Calculated properties

[a dielectric-dependent hybrid with spin–orbit coupling] LaAlxSc1−xO3 (x = 0.5)/SrTiO3 interface, (001) orientation, at the in-plane lattice constant of LaAl0.5Sc0.5O3 (remark: this method failed a lab check: barrier for electrons): electron barrier from the first layer into the second = -2.599 eV
[HSE06 with spin–orbit coupling] MgS0.75Te0.25/Hg0.375Zn0.625Se on Hg0.375Zn0.625Se(001): electron barrier from the first layer into the second = -1.469 eV, hole barrier from the first layer into the second = -0.507 eV, calculated first layer's gap = 3.109 eV, calculated second layer's gap = 1.133 eV